V_O near the a-HfO2/a-SiO2 interface, model 2 (1.2 Å into the amorphous SiO2 from interface 1, total charge 0, reaction: Si-Si + HF → Si-F + H-Si) was studied in r²SCAN+rVV10 (remark: one path at one site in one model; an end point may not be fully relaxed; may include a change elsewhere in the stack; the reactants have a lower arrangement; not checked against measurements), where its E_a,fwd equals 1.57 eV.
Within r²SCAN+rVV10//rev-vdW-DF2, the reaction Rh(MeCp)(chd)* → Rh(chd)* + (MeCp)* on Rh(111) precovered with 7.6 O per nm² (1.57 nm² cell, chd: 1,3-cyclohexadiene) (remark: the same calculation in rev-vdW-DF2 missed its lab check on clean surfaces' barriers; the layer has a lower arrangement that the search missed; the energy of spin polarization is rev-vdW-DF2's; the search may have missed a lower arrangement of the layer; the clean surface's value is doubtful; the slab's lower magnetic state isn't used; it binds differently on the clean surface) is found to have a coverage-induced shift of the transition-state energy from its clean-surface value, both relative to the gas phase of 1.04 eV.
An O atom (bonded to 1 Ga and 2 Zn; 2.79 Å from the defect) at an O vacancy holding one H (charge +1; as H on metal; the missing O was bonded to 2 Ga and 2 Zn; nearest metals Ga at 1.7 Å, Ga at 2.2 Å, Zn at 2.5 Å, Zn at 2.5 Å and Zn at 2.9 Å) in gallium zinc oxide (amorphous, 2 Ga per 1 Zn) was studied in DFT (r2SCAN) (remark: such values missed their lab check; a learned potential made the glass), where its nuclear quadrupole coupling constant C_Q of ¹⁷O equals 5.27 MHz and its asymmetry parameter of the nuclear quadrupole interaction equals 0.60.
the reaction Ru(CH2CHCHCH2)(PhEt)* → Ru(cyclo[C(CH2CH2)CHCHCHCHCH])(CH2CHCHCH2)* + H* on Ru(10-15) precovered with 5.9 CO per nm² (1.69 nm² cell, PhEt: ethylbenzene) was studied in optB88-vdW//rev-vdW-DF2 (remark: the same calculation in rev-vdW-DF2 missed its lab check on clean surfaces' barriers), where its coverage-induced shift of the transition-state energy from its clean-surface value, both relative to the gas phase equals 0.83 eV.
Within DFT-PBEsol, the band of the Al-C stretch of CH3 bonded to Al (mixed with the skeletal bend at Al bonded to C and three O; rock of CH3 bonded to Al; one mode per cell) at the reacting site before the step O-AlMe(OiPr)* + H2O → O-Al(OH)(OiPr)* + CH4 (earlier: AlMe2(OiPr) monomer binds at O-H and loses Me as CH4) on amorphous InGaZnO4 with 6.9 OH per nm² (1.2 nm² cell) (remark: one small patch, and a learned potential made the glass) is found to have an average length of the bonds undergoing the stretching vibration of 1.950 Å.
Within DFT (r2SCAN), germanium-doped GaP (F-43m) with a dopant concentration of 3.9×10²⁰ atoms/cm³ (1.56% of the phosphorus replaced) (periodically repeated neutral dopants, lattice constants fixed at the undoped r2SCAN values, no SOC) (remark: the same calculation in HSE06 missed its lab check) is found to have a computed shift in band-gap energy when the undoped host is given as many holes, balanced by a uniform negative background charge of 0.012 eV, a m*_opt (undoped host + jellium, same hole concentration) of 0.441 m0 and an unscreened plasmon energy of the undoped host at matched hole density in a homogeneous neutralizing background of 1.10 eV.
The band of the Si-O stretch of OH bonded to Si (the higher in wavenumber of 2 such; 2 modes per cell) at the reacting site after the step O-H* + SiMe3(NMe2) → O-SiMe2(NMe2)* + CH4 on amorphous SiO2 slab bearing 4.1 OH per square nanometer of surface (1.5 nm² supercell) was studied in rev-vdW-DF2 (remark: one small patch, and a learned potential made the glass; the product may have lower forms), where its average length of the bonds undergoing the stretching vibration equals 1.618 Å.
SiH3Cl adsorbed on Ni/Si-terminated NiSi(111) precovered with 1.3 iPr-amd per nm² (1.54 nm² cell, iPr-amd: N,N'-diisopropylacetamidinate) was studied in optB88-vdW//rev-vdW-DF2 (remark: the same calculation in rev-vdW-DF2 missed its lab check on clean surfaces; an adsorbed state may be short-lived; the clean surface's cell may differ in width), where its adsorption energy relative to that on the clean surface (positive = destabilized) equals -0.18 eV.
the third transition state in the aqueous cleavage of the Si-N bond of Si(CH3)(OH)2-NHSiH3 (a cluster model of SiCN) by F⁻ with NH4⁺ (3 further explicit waters, etchant at 1 mol/L, its parts already together, associative path; at this point: Si-N breaks) was studied in ωB97M-V/SMD//B3LYP-D4, where its Wiberg bond order between the central Si and the leaving N equals 0.18, its IAO charge on the central Si atom equals 1.84 e and its IAO atomic charge on the departing N atom equals -0.97 e.
Within TASK on r²SCAN geometries, F-43m 3C-SiC with 1.56% Se occupancy of the C site (7.6×10²⁰ cm⁻³) (periodically repeated neutral dopants, lattice constants fixed at the undoped r2SCAN values, no SOC) (remark: not checked against measurements) is found to have a VBM energy of the doped crystal relative to the pristine VBM, after alignment at the host cores of -0.041 eV, a VBM spectral weight of 99 %, a Se contribution to the valence band maximum of 1.0 %, a doping-induced conduction band edge shift (aligned at the host cores) of -0.153 eV, a retained spectral weight at the conduction band minimum (CBM) of 98 % and a projection of the CBM state onto Se of 1.7 %.
atomic Al adsorbed on Al-terminated Al3Ta(110) precovered with 17.2 Al per nm² (1.4 nm² surface supercell) was studied in rev-vdW-DF2, where its Bader charge on the adsorbate (net) equals 0.06 e, its work function change upon adsorption, ΔΦ equals 0.00 eV and its highest-frequency harmonic mode of the adsorbate equals 182 1/cm.
Ge-Ge bond cleavage by F⁻ in the germanium cluster model Ge(GeH3)(OH)2-GeH3 in water (no added explicit waters, c(etchant) = 1 mol dm⁻³, via an associative pathway) was studied in ωB97M-V/SMD//B3LYP-D4 (remark: this method missed its lab check; with so few waters the separated reactants lie too high, so the etchant seems too reactive), where its free energy of the pre-reaction complex with respect to the isolated reactants at 25 °C equals -21.9 kJ/mol, its first transition-state free energy referenced to the reactants at infinite separation (germanium–fluorine bond formation, 25 °C) equals -9.6 kJ/mol, its ΔG(INT1, adduct) at 25 °C relative to separated reactants equals -25.4 kJ/mol, its free energy of the second transition state (Ge–Ge bond breaking) with respect to the isolated reactants at 25 °C equals 20.8 kJ/mol, its relative Gibbs energy ΔG of INT2 (bond cleaved, incoming group bound to the central atom, 25 °C, separated reactants as zero) equals 15.3 kJ/mol and its Gibbs energy ΔG of transition state 3 (hydrogen transfer step) with respect to infinitely separated reactants at 25 °C equals 46.4 kJ/mol.